{"formula": "Au4Ga2Zr", "sg": "R-3m", "xc": "DFT (r2SCAN)", "compression modulus [GPa]": 120}